Simulation summary

DFT-r2SCAN gives CsCl-type NiAl(110) with 7.5 F atoms/nm², randomly deposited and annealed (averaged over 2 independent structures, in-plane cell area 93 Å²) (remark: not checked against measurements) a fraction of reflected electrons with conserved in-plane wavevector of 0.38 and a fraction of electrons reflected into a different band of 0.11.
DFT-r2SCAN gives hcp-Ru(0001) slab with one O atom adsorbed per supercell (cell cross-section parallel to the surface: 101 Å²) (remark: not checked against measurements) a fraction of reflected electrons with conserved in-plane wavevector of 0.65 and a fraction of electrons reflected into a different band of 0.30.
DFT-r2SCAN predicts that fcc Cu(100) with a flat, clean surface (102 Å² surface cell) (remark: not checked against measurements) has a fraction of reflected electrons with conserved in-plane wavevector of 1 and a fraction of electrons reflected into a different band of 0.00.
DFT-r2SCAN gives (010) face of MnP-type RhSi with an isolated C adatom in each surface cell (cell cross-section parallel to the surface: 142 Å²) (remark: not checked against measurements) a fraction of reflected electrons with conserved in-plane wavevector of 0.78 and a fraction of electrons reflected into a different band of 0.42.
DFT-r2SCAN predicts that Al-terminated θ-CuAl2(110) with 8.0 N atoms per nm², deposited at random and annealed (mean of 2 samples, cut with its top layer 1.35 Å above the next (Al) layer, termination variant 1, 163 Å² surface cell) (remark: not checked against measurements) has a fraction of reflected electrons with conserved in-plane wavevector of 0.29 and a fraction of electrons reflected into a different band of 0.48.
DFT-r2SCAN gives MnP-type NiSi(010) with one surface Si vacancy per cell (cell cross-section parallel to the surface: 114 Å²) (remark: not checked against measurements) a fraction of reflected electrons with conserved in-plane wavevector of 0.63 and a fraction of electrons reflected into a different band of 0.43.
DFT-r2SCAN predicts that D513 Cu2Al3(11-20) with 7.8 O atoms per nm², deposited at random and annealed (averaged over 2 independent structures, in-plane cell area 142 Å²) (remark: not checked against measurements; a wider cell would probably scatter more) has a fraction of reflected electrons with conserved in-plane wavevector of 0.49 and a fraction of electrons reflected into a different band of 0.30.
DFT-r2SCAN predicts that P-3m1 Pt2Al3(01-12) under a thin melt-quenched SiO2 layer (film areal density 40×10¹⁴ cm⁻², averaged over 2 structural models, A = 151 Å²) (remark: not checked against measurements; a learned potential made the layer) has a fraction of reflected electrons with conserved in-plane wavevector of 0.44 and a fraction of electrons reflected into a different band of 0.60.
DFT-r2SCAN gives (110) face of CsCl-type IrAl with an isolated O adatom in each surface cell (cell cross-section parallel to the surface: 101 Å²) (remark: not checked against measurements; a wider cell would probably scatter more) a fraction of reflected electrons with conserved in-plane wavevector of 0.87 and a fraction of electrons reflected into a different band of 0.06.
DFT-r2SCAN predicts that fcc Ir(100) with a N coverage of 7.6 atoms/nm², randomly deposited and annealed (averaged over 2 independent structures, in-plane cell area 118 Å²) (remark: not checked against measurements) has a fraction of reflected electrons with conserved in-plane wavevector of 0.26 and a fraction of electrons reflected into a different band of 0.48.
DFT-r2SCAN gives Al-terminated C2/m CuAl(001) with one adsorbed C atom per cell (cut with its top layer 0.22 Å above the next (Al) layer, termination variant 1, 146 Å² surface cell, cell with β = 125°) (remark: not checked against measurements; the bare face reconstructs in this cell) a fraction of reflected electrons with conserved in-plane wavevector of 0.46 and a fraction of electrons reflected into a different band of 0.51.
DFT-r2SCAN predicts that RhAl(110) substrate with the CsCl-type structure and a thin melt-quenched Si3N4 coating (film areal density 49×10¹⁴ cm⁻², averaged over 2 structural models, A = 100 Å²) (remark: not checked against measurements; a learned potential made the layer; a wider cell would probably scatter more) has a fraction of reflected electrons with conserved in-plane wavevector of 0.52 and a fraction of electrons reflected into a different band of 0.30.
DFT-r2SCAN predicts that Pd/Si-terminated Fe2P-type Pd2Si(0001) roughened by a half-monolayer strip of its own atoms between two straight steps (cut with its top layer 1.75 Å above the next (Pd/Si) layer, termination variant 1, steps about 11.2 Å apart, 145 Å² surface cell) (remark: not checked against measurements) has a fraction of reflected electrons with conserved in-plane wavevector of 0.40 and a fraction of electrons reflected into a different band of 0.44.
DFT-r2SCAN predicts that L12 Al3Zr(111) with 7.8 O atoms per nm², deposited at random and annealed (averaged over 2 independent structures, in-plane cell area 116 Å²) (remark: not checked against measurements; a wider cell would probably scatter more) has a fraction of reflected electrons with conserved in-plane wavevector of 0.54 and a fraction of electrons reflected into a different band of 0.23.
DFT-r2SCAN gives fluorite CoSi2(110) with one adsorbed N atom per cell (120 Å² surface cell) (remark: not checked against measurements; the bare face reconstructs in this cell) a fraction of reflected electrons with conserved in-plane wavevector of 0.46 and a fraction of electrons reflected into a different band of 0.39.
DFT-r2SCAN predicts that bcc Mo(111) roughened by 0.5 monolayer of its own atoms on random lattice sites (averaged over 2 independent structures, in-plane cell area 155 Å²) (remark: not checked against measurements) has a fraction of reflected electrons with conserved in-plane wavevector of 0.39 and a fraction of electrons reflected into a different band of 0.46.
DFT-r2SCAN gives body-centred cubic tungsten (100) surface carrying one silicon adatom per surface cell (cell cross-section parallel to the surface: 161 Å²) (remark: not checked against measurements; the bare face reconstructs in this cell) a fraction of reflected electrons with conserved in-plane wavevector of 0.75 and a fraction of electrons reflected into a different band of 0.36.
DFT-r2SCAN predicts that Pnma Rh2Si(010) with 7.5 O atoms per nm², deposited at random and annealed (mean of 2 samples, 80 Å² surface cell) (remark: not checked against measurements; a wider cell would probably scatter more) has a fraction of reflected electrons with conserved in-plane wavevector of 0.69 and a fraction of electrons reflected into a different band of 0.52.
DFT-r2SCAN gives C54 TiSi2(001) under a thin melt-quenched Ta layer (layer of 26 atoms per nm², mean of 2 samples, 157 Å² surface cell, with a the shortest axis and c the longest) (remark: not checked against measurements; a learned potential made the layer; the bare face reconstructs in this cell; so thin a layer can crystallize, which makes the result depend on the cell) a fraction of reflected electrons with conserved in-plane wavevector of 0.26 and a fraction of electrons reflected into a different band of 0.58.
DFT-r2SCAN gives CsCl-type RhAl(110) with 8.0 F atoms/nm², randomly deposited and annealed (averaged over 2 independent structures, in-plane cell area 100 Å²) (remark: not checked against measurements; a wider cell would probably scatter more) a fraction of reflected electrons with conserved in-plane wavevector of 0.73 and a fraction of electrons reflected into a different band of 0.17.
DFT-r2SCAN predicts that MnP-type PdSi(010) with a flat, clean surface (137 Å² surface cell) (remark: not checked against measurements) has a fraction of reflected electrons with conserved in-plane wavevector of 1 and a fraction of electrons reflected into a different band of 0.31.
DFT-r2SCAN gives bcc Mo(100) under a thin melt-quenched TaN layer (layer of 44 atoms per nm², mean of 2 samples, 159 Å² surface cell) (remark: not checked against measurements; a learned potential made the layer; the bare face reconstructs in this cell) a fraction of reflected electrons with conserved in-plane wavevector of 0.45 and a fraction of electrons reflected into a different band of 0.37.
DFT-r2SCAN predicts that fcc Rh(111) with one adsorbed S atom per cell (100 Å² surface cell) (remark: not checked against measurements) has a fraction of reflected electrons with conserved in-plane wavevector of 0.66 and a fraction of electrons reflected into a different band of 0.40.
DFT-r2SCAN gives fcc aluminum (111) surface beneath a thin melt-quenched layer of SiOCH (film areal density 52×10¹⁴ cm⁻², averaged over 2 structural models, A = 111 Å²) (remark: not checked against measurements; a learned potential made the layer) a fraction of reflected electrons with conserved in-plane wavevector of 0.27 and a fraction of electrons reflected into a different band of 0.10.